DFT results

According to DFT (r2SCAN), Ti3Ni4As4 (I-42m) has a cell volume per atom of 16 Å^3/atom.